Calculated properties

According to r2SCAN, AgAu (R-3m) has a volumetric mass density of 14.56 g/cc, a decomposition energy (negative if stable) of 20 meV/atom, a cohesive energy Ec of 3.20 eV per atom and a density of states at the Fermi level of 0.26 per eV per atom. According to r2SCAN, the (0 0 1) MnAl2 surface (P4/mmm, no. 123) has a specific surface energy of 1.2 J/m^2.